The (Sc(Mg) + V(Mg)) complex in B1 MgO (charge 0, spin 1/2, about Cs symmetry, nucleus: Mg with 6 O at 2.01 to 2.22 Å, 2.22 Å from the atom with the most spin) was studied in hybrid DFT (HSE06) (remark: HSE06, which gave the structure, may spread the hole too far; the isotropic part lacks core polarization), where its isotropic ²⁵Mg hyperfine coupling a equals 5.55 MHz and its axial ²⁵Mg hyperfine coupling b (A∥ = a + 2b) equals -0.83 MHz. The (Mg(Si) + Ti(Si)) complex in 4H-SiC (4H polytype, charge 0, spin 1, on the quasi-cubic site of Si and the quasi-cubic site of Si, about C1 symmetry, nucleus: Mg with 4 C at 2.04 to 2.14 Å, part of the defect, 2.14 Å from the atom with the most spin) was studied in PBEsol on HSE06 geometries (remark: the ground state is unsure; the isotropic part lacks core polarization), where its isotropic ²⁵Mg hyperfine coupling a equals 2.46 MHz and its axial ²⁵Mg hyperfine coupling b (A∥ = a + 2b) equals 1.28 MHz. Within r2SCAN on HSE06 geometries, the (Mg(Al) + Zn(Al)) complex in sapphire (Al2O3) (charge -1, spin 1/2, about C1 symmetry, nucleus: Mg with 6 O at 1.93 to 2.09 Å, part of the defect, 1.98 Å from the atom with the most spin) (remark: HSE06, which gave the structure, may spread the hole too far; the isotropic part lacks core polarization) is found to have an isotropic ²⁵Mg hyperfine coupling a of 1.81 MHz and an axial ²⁵Mg hyperfine coupling b (A∥ = a + 2b) of -0.30 MHz. Within hybrid DFT (HSE06), the (Mg(B) + N(B)) complex in h-BN (at the measured lattice, charge +2, spin 1/2, about C1 symmetry, nucleus: Mg with 4 N at 1.94 to 2.11 Å, part of the defect, 1.97 Å from the atom with the most spin) (remark: the isotropic part lacks core polarization) is found to have an isotropic ²⁵Mg hyperfine coupling a of 7.52 MHz and an axial ²⁵Mg hyperfine coupling b (A∥ = a + 2b) of -0.64 MHz. Within DD-PBE0 on HSE06 geometries, the (Mg(Al) + Ti(Al)) complex in 2H-AlN (charge +1, spin 1/2, about Cs symmetry, nucleus: Mg with 4 N at 1.98 to 2.21 Å, part of the defect, 2.21 Å from the atom with the most spin) (remark: the isotropic part lacks core polarization) is found to have an isotropic ²⁵Mg hyperfine coupling a of 8.52 MHz and an axial ²⁵Mg hyperfine coupling b (A∥ = a + 2b) of -2.08 MHz. The (Mg(Hf) + Ti(Hf)) complex in ordered Hf0.5Zr0.5O2 (Pc) (polar orthorhombic phase, Hf and Zr in alternate (001) planes, charge -1, spin 1/2, about C1 symmetry, nucleus: Mg with 6 O at 2.08 to 2.34 Å, part of the defect, 2.1 Å from the atom with the most spin) was studied in DD-PBE0 on HSE06 geometries (remark: this charge is never the stable one; the isotropic part lacks core polarization), where its isotropic ²⁵Mg hyperfine coupling a equals 2.80 MHz and its axial ²⁵Mg hyperfine coupling b (A∥ = a + 2b) equals -0.25 MHz. Within r2SCAN on HSE06 geometries, the (Mg(Ga) + V(P)) complex in zinc blende GaP (F-43m) (charge -3, spin 1/2, about Cs symmetry, nucleus: Mg with 3 P at 2.59 to 2.64 Å and 3 Ga at 2.80 to 2.95 Å, part of the defect, 2.94 Å from the atom with the most spin) (remark: the isotropic part lacks core polarization) is found to have an isotropic ²⁵Mg hyperfine coupling a of 1.36 MHz and an axial ²⁵Mg hyperfine coupling b (A∥ = a + 2b) of -0.68 MHz.